First-principles data

Crystal & Space group & Theory & C11 [GPa] & C12 [GPa] & C13 [GPa] & C33 [GPa] & C44 [GPa] & C66 [GPa] \\
\hline
Hf2NiAu3 & P4mm & r2SCAN & 214 & 163 & 127 & 315 & 65.5 & 117 \\